Computed values

orthorhombic N2O3Zr3 (space group Cmcm) | r2SCAN with independent particles and HSE06's gap, where absorption reaches 1 per μm (remark: by direct transitions alone, 0.14 eV above the indirect gap) | absorption onset (α = 1 μm⁻¹): 4.22 eV
orthorhombic AsCs2Cu (space group Cmcm), gap: HSE06, wavelength: 589, thickness: 500 | r2SCAN with independent particles and HSE06's gap, where absorption reaches 1 per μm (remark: by direct transitions alone, 0.09 eV above the indirect gap) | absorption onset (α = 1 μm⁻¹): 1.81 eV
trigonal CCdClLu (space group P-3m1), gap: own, wavelength: 589, thickness: 500 | r2SCAN+rVV10 with independent particles and r2SCAN+rVV10's gap, where absorption reaches 1 per μm | absorption onset (α = 1 μm⁻¹): 1.80 eV
orthorhombic Te2Th (space group Pnma), gap: G0W0, wavelength: 1064, thickness: 500 | r2SCAN+rVV10 with independent particles and G0W0's gap, where absorption reaches 1 per μm | absorption onset (α = 1 μm⁻¹): 1.09 eV
Na3SBr (space group Pm-3m), gap: HSE06, wavelength: 589, thickness: 500 | r2SCAN with independent particles and HSE06's gap, where absorption reaches 1 per μm | absorption onset (α = 1 μm⁻¹): 3.61 eV
orthorhombic CdLuNaTe3 (space group Cmcm) | r2SCAN+rVV10 with independent particles and r2SCAN+rVV10's gap, where absorption reaches 1 per μm (remark: by direct transitions alone, 0.14 eV above the indirect gap) | absorption onset (α = 1 μm⁻¹): 1.93 eV
tetragonal Au2Cl4Pd (space group I4/m) | r2SCAN+rVV10 with independent particles and HSE06's gap, where absorption reaches 1 per μm (remark: by direct transitions alone, 0.41 eV above the indirect gap) | absorption onset (α = 1 μm⁻¹): 1.54 eV
orthorhombic CuScSe3Sr (space group Cmcm) | r2SCAN with independent particles and HSE06's gap, where absorption reaches 1 per μm (remark: by direct transitions alone, 0.35 eV above the indirect gap) | absorption onset (α = 1 μm⁻¹): 1.90 eV
Ge2ICl3 (space group P21/m) | r2SCAN+rVV10 with independent particles and HSE06's gap, where absorption reaches 1 per μm (remark: by direct transitions alone, 0.21 eV above the indirect gap) | absorption onset (α = 1 μm⁻¹): 3.14 eV
tetragonal Ba2O7Sn2Sr (space group I4/mmm) | r2SCAN with independent particles and HSE06's gap, where absorption reaches 1 per μm (remark: by direct transitions alone, 0.48 eV above the indirect gap) | absorption onset (α = 1 μm⁻¹): 4.29 eV
LiCuF2 (space group R-3m) | r2SCAN+rVV10 with independent particles and HSE06's gap, where absorption reaches 1 per μm (remark: by direct transitions alone, 1.10 eV above the indirect gap) | absorption onset (α = 1 μm⁻¹): 4.72 eV
orthorhombic CsGeI3 (space group Pmn21) | r2SCAN+rVV10 with independent particles and r2SCAN+rVV10's gap, where absorption reaches 1 per μm (remark: by direct transitions alone, 0.11 eV above the indirect gap) | absorption onset (α = 1 μm⁻¹): 1.00 eV